{"formula": "Ca2HfBiO6", "sg": "R3", "xc": "rMS-RPBEl", "N(E) within ~0.2 eV of EF [states/eV per atom]": 0.367}
{"formula": "B5Al2Sb7", "sg": "I-4m2", "xc": "PET-OMat-S (machine-learned potential)", "formation energy [eV atom⁻¹]": 0.34}
{"formula": "Ag2InSb", "sg": "P4/mmm", "xc": "PET-OMAD-S (machine-learned potential)", "remark": "without LO-TO splitting", "maximum zone-center phonon frequency (no LO-TO splitting) [1/cm]": 143}
{"formula": "BePbSn2As4", "sg": "I-4", "xc": "DFT-LDA", "calculated Eg [eV]": 0.00}